Calculated properties

## thermal ALD of ZrAl3 on Al-terminated D023-ZrAl3(110) from Zr(CH3O)(MeCp)2(CH3), then Al(CH3)3, then H2, doses: 10 Pa for 2 s then 100 Pa for 10 s then 100 Pa for 10 s, with 5 s purges
a mean-field microkinetic model on RPBE//rev-vdW-DF2 (worse than guessing on published processes) results
remark: this model missed its lab check; the model has no sink for the precursor's carbon, so any that stays limits growth; the cycles deposit an excess of the co-reactant's metal, with solid C favoured; the co-reactant alone keeps depositing its own metal
net Al gain per ALD cycle at a substrate temperature of 400 °C: 18 atoms/nm²
net Zr gain per ALD cycle at a substrate temperature of 400 °C: 0.00 atoms/nm²